Computed values

According to PBEsol, Cs1 Rb1 Te1 [#216] (remark: doubtful) has a harmonic average of the effective mass of holes over crystal directions of 1.920 mₑ.
At the PBEsol level, Mg1 Na2 S1 Te2 Zn1 [#8] (remark: doubtful) shows a harmonic average of the effective mass of holes over crystal directions of 0.538 mₑ.